Q: What does r²SCAN give for tetragonal CaNiGe (P4/nmm)?
A: The volume is 19 Å³ per atom.